We ran r²SCAN+U on Mn3(P2O7)2 (P21/c) and found that its calculated direct gap Eg^dir is 0.41 eV.
When BiSc6Se4 (Cmcm) is calculated with r2SCAN, the volume per atom is 21.7 Å³ per atom.